Simulation summary

Crystal	Space group	System	Theory	Softest zone-centre optic mode frequency (r²SCAN+U, negative when imaginary) [cm^-1]	r2SCAN+U maximum zone-center phonon frequency without the nonanalytic correction [cm^-1]	Lowest vibrational frequency among modes that double the unit cell (r2SCAN with Hubbard U, negative for an unstable mode) [cm^-1]	Largest imaginary phonon frequency (r2SCAN+U, reported as negative, 0 if none) [cm^-1]	Maximum phonon frequency ω_max calculated with r²SCAN+U [cm^-1]	Average phonon frequency (r2SCAN+U) [cm^-1]
NaCuO2	#12	-	r²SCAN+U, harmonic	163	677	63	0	718	344
CuNi2O3	#12	-	harmonic phonons (r²SCAN+U+rVV10, with PBEsol+U's Born charges)	125	571	47	0	584	326
Pr8Ni4O17	#5	element: O	r²SCAN+U, harmonic	41	647	35	0	660	293